Calculated properties

Q: What does DFT (r2SCAN) give for alpha-zinc pyrovanadate?
A: The mean Bader charge (Zn) is 1.44 e, the mean Bader charge (V) is 2.30 e and the mean Bader charge (O) is -1.07 e.

Task: estimate the r2SCAN+rVV10 result for Ba4BiS2 (space group Cmcm).
Answer: mean Bader charge (Ba) 1.26 e, mean Bader charge (Bi) -1.85 e and mean Bader charge (S) -1.50 e

Task: estimate the r2SCAN+rVV10 result for In₂AlAsSe₃ (space group Cm, monoclinic).
Answer: mean Bader charge (In) 1.04 e, mean Bader charge (Al) 2.15 e, mean Bader charge (As) -1.41 e and mean Bader charge (Se) -0.94 e

Task: estimate the DFT (r2SCAN) result for TiTaC (space group P3m1).
Answer: mean Bader charge (Ti) 1.38 e, mean Bader charge (Ta) 0.62 e and mean Bader charge (C) -2.00 e

Task: estimate the r2SCAN+rVV10 result for Al(SO4)(OH)·3H2O (space group P-1).
Answer: mean Bader charge (Al) 2.62 e, mean Bader charge (H) 0.66 e, mean Bader charge (S) 4.10 e and mean Bader charge (O) -1.42 e

Task: estimate the r2SCAN+U result for CoSn₃(PO₄)₄ (space group Pm, monoclinic).
Answer: mean Bader charge (Co) 1.52 e, mean Bader charge (Sn) 2.33 e, mean Bader charge (P) 3.86 e and mean Bader charge (O) -1.50 e

Task: estimate the r2SCAN+rVV10 result for C₉H₉NNaO₇PS (space group P1̄, triclinic).
Answer: mean Bader charge (Na) 0.90 e, mean Bader charge (C) 0.60 e, mean Bader charge (P) 3.44 e, mean Bader charge (O) -1.34 e, mean Bader charge (N) -1.28 e and mean Bader charge (H) 0.08 e

Q: What does r2SCAN+rVV10 give for Bi₄InSe₇ (space group P3̄m1, trigonal)?
A: The mean Bader charge (Bi) is 1.07 e, the mean Bader charge (In) is 0.98 e and the mean Bader charge (Se) is -0.75 e.

Q: What does DFT (r2SCAN) give for Ca2NiPt4Ga3 (space group P-4m2)?
A: The mean Bader charge (Ca) is 1.45 e, the mean Bader charge (Ni) is 0.08 e, the mean Bader charge (Pt) is -1.13 e and the mean Bader charge (Ga) is 0.51 e.

Q: What does DFT (r2SCAN) give for Na2ZnInF8 (space group P2/m)?
A: The mean Bader charge (Na) is 0.91 e, the mean Bader charge (Zn) is 1.74 e, the mean Bader charge (In) is 2.20 e and the mean Bader charge (F) is -0.72 e.

Task: estimate the DFT (r2SCAN) result for HfTi2Nb2 (space group P21/m).
Answer: mean Bader charge (Hf) 0.46 e, mean Bader charge (Ti) 0.61 e and mean Bader charge (Nb) -0.84 e

Task: estimate the DFT (r2SCAN) result for PrSi₂P₆ (space group Cmc2₁, orthorhombic).
Answer: mean Bader charge (Pr) 1.82 e, mean Bader charge (Si) 2.09 e and mean Bader charge (P) -1.00 e